DFT results

Compound, Space group, Functional, Remark, Electron effective mass [mₑ]
Pb3Sn3SSe5, P3m1, TPSS, doubtful: the gap is so narrow that the bands may be inverted, 0.16